r2SCAN meta-GGA gives NbV₂Zn₃ (space group C2/m) (at the lattice parameters of NbV₂Al₃) a mean nearest-neighbour (NN) spacing of 2.669 Å and an avg. NN distance at the Zn site (12 neighbors) of 2.769 Å. r2SCAN meta-GGA predicts that GeO₂ (space group Pna2₁) (uniaxial [100] strain of +1%, laterally clamped) (remark: doubtful: two programs disagree under PBEsol) has a mean nearest-neighbour (NN) spacing of 1.743 Å, a smallest first-neighbour distance of oxygen of 1.742 Å and a longest O–neighbour distance in the first coordination sphere of 1.748 Å. GGA-PBEsol predicts that Cu₂Te₂Se (space group C2/m) (at the lattice parameters of Ag₂Te₂Se) has a mean nearest-neighbour (NN) spacing of 2.707 Å and an avg. NN distance at the Cu site (6 neighbors) of 2.756 Å. r2SCAN+rVV10 gives graphite (C) (space group P6₃/mmc) (uniaxial [11̄00] strain of +2%, laterally clamped) a mean nearest-neighbour (NN) spacing of 1.426 Å, a smallest first-neighbour distance of carbon of 1.426 Å and a longest C–neighbour distance in the first coordination sphere of 1.443 Å. r2SCAN meta-GGA predicts that HfAuGa (space group F4̄3m) ((001) plane strained biaxially by +3%, remaining dimensions unchanged) has a mean nearest-neighbour (NN) spacing of 2.744 Å, a smallest first-neighbour distance of hafnium of 2.744 Å and a longest Hf–neighbour distance in the first coordination sphere of 2.744 Å. r2SCAN meta-GGA gives RaSrBr₄ (space group R3̄m) ((0001) plane strained biaxially by +3%, remaining dimensions unchanged) a mean nearest-neighbour (NN) spacing of 3.290 Å, a smallest first-neighbour distance of bromine of 3.185 Å and a longest Br–neighbour distance in the first coordination sphere of 3.932 Å. r2SCAN meta-GGA gives Mo4Si2CN (space group P-3m1) (on the lattice of Ti4Si2CN) a mean nearest-neighbour (NN) spacing of 2.254 Å and an avg. NN distance at the Mo site (3 neighbors) of 2.141 Å. r2SCAN meta-GGA predicts that Hf₂MnFeRu₄ (space group I4/mmm) (at the lattice parameters of Ta₂MnFeRu₄) has a mean nearest-neighbour (NN) spacing of 2.668 Å and an avg. NN distance at the Hf site (8 neighbors) of 2.668 Å. r2SCAN meta-GGA gives Si₂CGe (space group I4̄2d) ((001) plane strained biaxially by -2.25%, remaining dimensions unchanged) a mean nearest-neighbour (NN) spacing of 2.018 Å, a smallest first-neighbour distance of germanium of 2.317 Å and a longest Ge–neighbour distance in the first coordination sphere of 2.317 Å. r2SCAN meta-GGA gives Sn2Si3Ge3 (space group Pm) (+2% uniaxial strain along [001], other dimensions held) a mean nearest-neighbour (NN) spacing of 2.466 Å, a smallest first-neighbour distance of germanium of 2.410 Å and a longest Ge–neighbour distance in the first coordination sphere of 2.670 Å. r2SCAN meta-GGA predicts that Zn₃SSeTe (space group Cm) ([001]–[010] shear strain: +2.25%) has a mean nearest-neighbour (NN) spacing of 2.408 Å, a smallest first-neighbour distance of selenium of 2.459 Å and a longest Se–neighbour distance in the first coordination sphere of 2.478 Å. r2SCAN meta-GGA gives ordered Si₀.₅Ge₀.₅ (space group P6̄m2) ((0001) plane strained biaxially by +1%, remaining dimensions unchanged) a mean nearest-neighbour (NN) spacing of 2.393 Å, a smallest first-neighbour distance of germanium of 2.415 Å and a longest Ge–neighbour distance in the first coordination sphere of 2.475 Å.